Within r2SCAN, Sr<sub>2</sub>AgRuO<sub>6</sub> (space group R3, No. 146) is found to have a nearest neighbours (Ru–O) of 1.88 Å, a nearest neighbours (Ag–O) of 2.17 Å and a nearest neighbours (Sr–O) of 2.44 Å.
Tl<sub>2</sub>InPaTe<sub>4</sub> (space group P2/m, No. 10) was studied in r2SCAN+rVV10, where its nearest neighbours (Pa–Te) equals 3.06 Å, its nearest neighbours (In–Te) equals 3.11 Å and its nearest neighbours (Tl–Te) equals 3.38 Å.
Within r2SCAN+rVV10, Nb3SeBr3Cl4 (space group P3m1) is found to have a nearest neighbours (Nb–Cl) of 2.42 Å, a nearest neighbours (Nb–Se) of 2.51 Å and a nearest neighbours (Nb–Br) of 2.67 Å.
Pd<sub>4</sub>CuGaP (space group P4/mmm, No. 123) was studied in r2SCAN, where its nearest neighbours (Pd–P) equals 2.44 Å, its nearest neighbours (Pd–Cu) equals 2.68 Å and its nearest neighbours (Pd–Ga) equals 2.68 Å.
Within r2SCAN, Zr2Nb4Au3C3 (space group C2/c) is found to have a nearest neighbours (Nb–C) of 2.15 Å, a nearest neighbours (Zr–C) of 2.34 Å and a nearest neighbours (Nb–Au) of 2.88 Å.
Within r2SCAN, Y<sub>3</sub>Ag<sub>4</sub>AsS<sub>8</sub> (space group R-3m, No. 166) is found to have a nearest neighbours (As–S) of 2.64 Å, a nearest neighbours (Y–S) of 2.72 Å and a nearest neighbours (Ag–S) of 2.77 Å.
Within r2SCAN+rVV10, CaBi (space group P6<sub>3</sub>/mmc, No. 194) is found to have a nearest neighbours (Ca–Bi) of 3.27 Å.
BaPd<sub>5</sub>Sb<sub>3</sub> (space group Cmcm, No. 63) was studied in r2SCAN, where its nearest neighbours (Pd–Sb) equals 2.60 Å and its nearest neighbours (Ba–Sb) equals 3.59 Å.
Zr<sub>8</sub>Pd<sub>3</sub>Ag (space group P4/mmm, No. 123) was studied in r2SCAN, where its nearest neighbours (Zr–Pd) equals 2.90 Å and its nearest neighbours (Zr–Ag) equals 3.02 Å.
YHS (space group P-6m2) was studied in r2SCAN, where its nearest neighbours (Y–H) equals 2.16 Å and its nearest neighbours (Y–S) equals 2.86 Å.
Ce<sub>2</sub>TiO<sub>5</sub> (space group Pnma, No. 62) was studied in r2SCAN+U, where its nearest neighbours (Ti–O) equals 1.78 Å and its nearest neighbours (Ce–O) equals 2.37 Å.
Fe<sub>2</sub>PtAl (space group P4/mmm, No. 123) was studied in r2SCAN, where its nearest neighbours (Fe–Fe) equals 2.57 Å and its nearest neighbours (Pt–Al) equals 2.57 Å.
ScFe<sub>4</sub>Zn<sub>8</sub> (space group I4/mmm, No. 139) was studied in r2SCAN, where its nearest neighbours (Fe–Zn) equals 2.50 Å and its nearest neighbours (Sc–Zn) equals 2.89 Å.
Within r2SCAN, Sc<sub>5</sub>Al<sub>2</sub>Bi<sub>2</sub> (space group Cmce, No. 64) is found to have a nearest neighbours (Al–Al) of 2.71 Å, a nearest neighbours (Sc–Al) of 2.90 Å and a nearest neighbours (Sc–Bi) of 3.05 Å.
Zn2PdCl8 (space group C2/m) was studied in r2SCAN+rVV10, where its nearest neighbours (Zn–Cl) equals 2.18 Å and its nearest neighbours (Pd–Cl) equals 2.34 Å.
Within r2SCAN+rVV10, Tl<sub>3</sub>BS<sub>4</sub> (space group C2, No. 5) is found to have a nearest neighbours (B–S) of 1.90 Å and a nearest neighbours (Tl–S) of 2.89 Å.
Within r2SCAN, Th<sub>7</sub>Ir<sub>3</sub> (space group P6<sub>3</sub>mc, No. 186) is found to have a nearest neighbours (Th–Ir) of 2.88 Å.
Within r2SCAN, Fe2Co5Si (space group Pbam) is found to have a nearest neighbours (Co–Si) of 2.36 Å and a nearest neighbours (Fe–Co) of 2.39 Å.
CaCrTi(PO<sub>4</sub>)<sub>3</sub> (space group R3c, No. 161) was studied in r2SCAN+U, where its nearest neighbours (P–O) equals 1.51 Å, its nearest neighbours (Ti–O) equals 1.88 Å, its nearest neighbours (Cr–O) equals 1.93 Å and its nearest neighbours (Ca–O) equals 2.36 Å.
C<sub>7</sub>H<sub>7</sub>NO<sub>5</sub>S (space group P-1, No. 2) was studied in r2SCAN+rVV10, where its nearest neighbours (C–H) equals 1.08 Å, its nearest neighbours (O–N) equals 1.22 Å, its nearest neighbours (C–C) equals 1.38 Å, its nearest neighbours (C–O) equals 1.40 Å and its nearest neighbours (O–S) equals 1.43 Å.
MgCu<sub>2</sub>Zn<sub>6</sub> (space group Immm, No. 71) was studied in r2SCAN, where its nearest neighbours (Zn–Zn) equals 2.39 Å, its nearest neighbours (Cu–Zn) equals 2.61 Å and its nearest neighbours (Mg–Zn) equals 2.77 Å.
La<sub>3</sub>FeSn<sub>3</sub> (space group C2/m, No. 12) was studied in r2SCAN, where its nearest neighbours (Fe–Sn) equals 2.68 Å, its nearest neighbours (Sn–Sn) equals 3.05 Å and its nearest neighbours (La–Sn) equals 3.26 Å.
SrYbCd<sub>2</sub>Bi<sub>4</sub> (space group I4mm, No. 107) was studied in r2SCAN+rVV10, where its nearest neighbours (Cd–Bi) equals 3.04 Å, its nearest neighbours (Bi–Bi) equals 3.24 Å, its nearest neighbours (Yb–Bi) equals 3.34 Å and its nearest neighbours (Sr–Bi) equals 3.44 Å.
Ca3Pd2Sn4 (space group C2/m) was studied in r2SCAN, where its nearest neighbours (Pd–Sn) equals 2.63 Å, its nearest neighbours (Ca–Pd) equals 3.23 Å and its nearest neighbours (Ca–Sn) equals 3.30 Å.